According to PET-OMAD-S (machine-learned potential), AlGaNAs [Pmm2] (Pmm2 order with 44% unlike pairs) has a formation energy from the elements of -0.39 eV/atom.
According to SevenNet-l3i5 (machine-learned potential), BaTaO3 [P63/mmc, No. 194] has a formation energy from the elements of -2.82 eV/atom.
According to DFT (PBEsol), Ga4Al3NAs6 [R3m, No. 160] has a formation energy from the elements of -0.29 eV/atom.
At the SevenNet-l3i5 (machine-learned potential) level, MgCdO2 [Pmmn, No. 59] shows a formation energy from the elements of -1.80 eV/atom.
At the SCAN+rVV10 level, GaAsS4 [I-4, No. 82] shows a formation energy from the elements of -0.39 eV/atom.
According to vdW-DF2, Hf5S4 [I4/m, No. 87] has a formation energy from the elements of -1.07 eV/atom.
According to HSE06 hybrid DFT, Mo3Cu [Pm-3n, No. 223] (remark: doubtful: it includes the strain energy of another functional's geometry) has a formation energy from the elements of 0.26 eV/atom.
At the DFT-LDA level, Ca2Ni4AgBi3 [P-4m2, No. 115] (remark: doubtful: it includes the strain energy of another functional's geometry) shows a formation energy from the elements of -0.25 eV/atom.
According to DFT (PBEsol), UO3 [Pm-3m] has a formation energy from the elements of -3.03 eV/atom. In the lab, UO3 (Pm-3m) shows a formation enthalpy of -1214.2 kJ/mol, or -3.1461 eV/atom (δ, 298 K).
At the DFT (PBEsol) level, Sn2Si4C5Ge [Pmm2, No. 25] shows a formation energy from the elements of 0.35 eV/atom.
At the DFT (PBEsol) level, YZn4Ga [Cmmm, No. 65] shows a formation energy from the elements of -0.32 eV/atom.
At the r2SCAN meta-GGA level, LaRhGa4Si2 [P4/mmm, No. 123] shows a formation energy from the elements of -0.54 eV/atom.